Computed values

At the Boltzmann equation in PET-MAD, on a structure that the potential relaxed and DFT didn't level, As2SrZn2 [P-3m1, trigonal] (temperature: 300, grain: 50) shows a mean lattice thermal conductivity in grains of 50 nm at 300 K by the Boltzmann equation in a learned potential of 2.6 W/(m K).

According to Boltzmann equation in PET-MAD, on a structure that the potential relaxed and DFT didn't, As3LiSi6 [Cc, monoclinic] (temperature: 300, grain: 50) has a mean lattice thermal conductivity in grains of 50 nm at 300 K by the Boltzmann equation in a learned potential of 4.27 W/(m K).

According to Boltzmann equation in PET-MAD, on a structure that the potential relaxed and DFT didn't, SrGa4As4 [P-3m1] (temperature: 300, grain: 50) has a mean lattice thermal conductivity in grains of 50 nm at 300 K by the Boltzmann equation in a learned potential of 5.24 W/(m K).

At the Boltzmann equation in PET-MAD, on a structure that the potential relaxed and DFT didn't level, AsLiSr [P-6m2, hexagonal] (temperature: 300, grain: 50) shows a mean lattice thermal conductivity in grains of 50 nm at 300 K by the Boltzmann equation in a learned potential of 2.83 W/(m K).

At the Boltzmann equation in PET-MAD, on a structure that the potential relaxed and DFT didn't level, half-Heusler AsCdLi (temperature: 300, grain: 50) shows a mean lattice thermal conductivity in grains of 50 nm at 300 K by the Boltzmann equation in a learned potential of 2.19 W/(m K).